First-principles data

| formula | space group | functional | mean hole mass by G0W0 [mₑ] |
|---|---|---|---|
| KVO₃ | #57 | G0W0 from r2SCAN, with spin-orbit coupling where it matters, averaged at 300 K, over all directions | 4.76 |
| Mg₂HgSe₃ | #44 | G0W0 from r2SCAN, with spin-orbit coupling where it matters, averaged at 300 K, over all directions | 0.817 |